We ran HSE06+D3 on O1-NiO2 (P-3m1) (+1.5% shear strain between [11-20] and [0001]) and found that its mean nearest-neighbour distance is 1.846 Å, its min. O–1NN distance is 1.846 Å and its longest O–X distance (X = first-shell neighbor) is 1.847 Å.
When rhombohedral NaIrF6 (R-3, rhombohedral) (under uniaxial strain of +3% in the [1-100] direction, other dimensions fixed) is calculated with r2SCAN, the mean nearest-neighbour distance is 1.935 Å.
We ran r2SCAN on orthorhombic InGaAlP3 (Pmm2, orthorhombic) (using the InGaAlAs3 cell parameters) and found that its mean nearest-neighbour distance is 2.482 Å and its mean distance between the phosphorus site and the 4 closest atoms is 2.520 Å.
When hexagonal magnesium diboride (+1.5% shear, axes [1-100] and [11-20]) is calculated with r2SCAN, the mean nearest-neighbour distance is 2.005 Å, the min. Mg–1NN distance is 2.485 Å and the longest Mg–X distance (X = first-shell neighbor) is 2.507 Å.
When hexagonal MnPd5 (P-62m, hexagonal) (+2.25% shear, axes [1-100] and [11-20]) is calculated with PBEsol (remark: not the ground state), the mean nearest-neighbour distance is 2.706 Å, the min. Mn–1NN distance is 2.705 Å and the longest Mn–X distance (X = first-shell neighbor) is 2.770 Å.
We ran r2SCAN on MgPbGeO4 (Pmc21) (on the lattice of CdPbGeO4) and found that its mean nearest-neighbour distance is 2.042 Å and its mean distance between the magnesium site and the 7 closest atoms is 2.400 Å.
When MgLu2Zn (P4/mmm) (on the lattice of MgLa2Zn) is calculated with PBEsol, the mean nearest-neighbour distance is 3.225 Å and the mean distance between the lutetium site and the 13 closest atoms is 3.447 Å.
When WO3 (P-421m) (-2.25% biaxial strain in the (100) plane) is calculated with HSE06 (remark: doubtful: two programs disagree under PBEsol), the mean nearest-neighbour distance is 1.779 Å, the min. O–1NN distance is 1.747 Å and the strain along the (100) plane normal is 2.858 %.
When ScTa5 (Cmmm) (on the lattice of ScMo5) is calculated with r2SCAN, the mean nearest-neighbour distance is 2.726 Å and the mean first-shell distance at the Ta site is 2.890 Å.
When trigonal P2Se3 (diphosphorus triselenide) (P-3m1, trigonal) (using the As2Se3 cell parameters) is calculated with r2SCAN+D3(BJ), the mean nearest-neighbour distance is 2.598 Å and the mean distance between the phosphorus site and the 6 closest atoms is 2.643 Å.
We ran r2SCAN on rhombohedral Mo2AlC (R-3m, rhombohedral) (using the Ti2AlC cell parameters) and found that its mean nearest-neighbour distance is 2.306 Å and its mean distance between the molybdenum site and the 3 closest atoms is 2.114 Å.
When ZrTi2Se6 (P-3m1) (-3.6% uniaxial strain along [1-100], other dimensions held) is calculated with r2SCAN+D3(BJ), the mean nearest-neighbour distance is 2.566 Å, the min. Ti–1NN distance is 2.531 Å and the longest Ti–X distance (X = first-shell neighbor) is 2.560 Å.
When monoclinic SnSTe (C2/m, monoclinic) (+1.6% biaxial strain in (100), no Poisson relaxation) is calculated with r2SCAN+rVV10, the mean nearest-neighbour distance is 2.727 Å, the min. Sn–1NN distance is 2.632 Å and the longest Sn–X distance (X = first-shell neighbor) is 2.918 Å.
We ran r2SCAN on rhombohedral Lu3InS6 (R3, rhombohedral) (using the Y3InS6 cell parameters) and found that its mean nearest-neighbour distance is 2.667 Å and its mean distance between the lutetium site and the 6 closest atoms is 2.725 Å.
When trigonal ordered In0.5Al0.5Sb (P3m1, trigonal) (-2.25% biaxial strain in (0001), no Poisson relaxation) is calculated with r2SCAN, the mean nearest-neighbour distance is 2.684 Å, the min. Sb–1NN distance is 2.655 Å and the longest Sb–X distance (X = first-shell neighbor) is 2.808 Å.
We ran r2SCAN on cubic NaLuRuH6 (F-43m, cubic) (+6.75% shear, axes [110] and [001]) and found that its mean nearest-neighbour distance is 1.844 Å, its min. Ru–1NN distance is 1.690 Å and its longest Ru–X distance (X = first-shell neighbor) is 1.694 Å.
We ran r2SCAN on monoclinic BaSrScNbO6 (Cm, monoclinic) (+1% biaxial strain in (001), no Poisson relaxation) and found that its mean nearest-neighbour distance is 2.153 Å, its min. Sr–1NN distance is 2.661 Å and its longest Sr–X distance (X = first-shell neighbor) is 3.140 Å.
We ran r2SCAN on orthorhombic Al3B2As5 (Imm2, orthorhombic) (using the Ga3B2As5 cell parameters) and found that its mean nearest-neighbour distance is 2.206 Å and its mean distance between the aluminum site and the 4 closest atoms is 2.422 Å.
When zinc blende ZnSe (F-43m, cubic) (+3.38% shear, axes [110] and [001]) is calculated with r2SCAN, the mean nearest-neighbour distance is 2.440 Å, the min. Zn–1NN distance is 2.440 Å and the longest Zn–X distance (X = first-shell neighbor) is 2.466 Å.
We ran r2SCAN on rhombohedral ordered Sc0.5Al0.5N (R-3m, rhombohedral) (under uniaxial strain of -2.4% in the [11-20] direction, other dimensions fixed) and found that its mean nearest-neighbour distance is 2.087 Å, its min. Al–1NN distance is 2.054 Å and its longest Al–X distance (X = first-shell neighbor) is 2.093 Å.
When alpha-zinc diphosphide (+1.5% shear, axes [001] and [100]) is calculated with r2SCAN, the mean nearest-neighbour distance is 2.232 Å, the min. P–1NN distance is 2.171 Å and the longest P–X distance (X = first-shell neighbor) is 2.402 Å.
We ran r2SCAN+D3(BJ) on rhombohedral As2SSe2 (R-3m, rhombohedral) (+3% biaxial strain in (0001), no Poisson relaxation) and found that its mean nearest-neighbour distance is 2.654 Å, its min. Se–1NN distance is 2.634 Å and its longest Se–X distance (X = first-shell neighbor) is 2.634 Å.
When CsKS (R-3m) (on the lattice of CsRbS) is calculated with r2SCAN, the mean nearest-neighbour distance is 3.281 Å and the mean distance between the potassium site and the 4 closest atoms is 3.351 Å.
When rhombohedral Zn5SSe3Te (R3m, rhombohedral) (using the Sn5SSe3Te cell parameters) is calculated with r2SCAN, the mean nearest-neighbour distance is 2.520 Å and the mean distance between the zinc site and the 6 closest atoms is 2.999 Å.